Calculated properties

With PET-MAD-S 1.6 (machine-learned potential), we obtain for PdNbSi (Pnma) (+2% uniaxial strain along [100], other dimensions held) an energy relative to the unstrained cell of 4.817 meV/atom and a uniaxial stress, positive in tension of 5.019 GPa.
Calculations on Ag4C4N4Te3S (Pm) (+1.5% biaxial strain in the (001) plane) with HSE06 yield a computed band gap of 2.6 eV.
With r²SCAN, we obtain for PtRuP (F-43m) (+0.5% biaxial strain in the (110) plane) a computed band gap of 0.0 eV.
With PET-OMat-S (machine-learned potential), we obtain for Ge2Sn2STe3 (P4mm) a lowest optical phonon at the zone centre (negative if imaginary) of -88.95 cm⁻¹.
Calculations on P4Te3 (R-3m) with LDA yield a density of states within about 0.4 eV of the Fermi level of 0.240 states/eV per atom.
Calculations on NiSr3N2O (P4/mmm) with SevenNet-l3i5 (machine-learned potential) (remark: not the ground state) yield a lowest optical phonon at the zone centre (negative if imaginary) of 80.77 cm⁻¹.
In the lab, unstrained Sc2Se3 (Fddd) shows a band gap of 2.13 eV. With HSEsol, we obtain for Sc2Se3 (Fddd) (+1% biaxial strain in the (001) plane) a computed band gap of 1.4 eV.
With r²SCAN, we obtain for Cs3GeSb3 (Cm) a mean distance from the Ge site to its 3 nearest neighbours of 2.756 Å.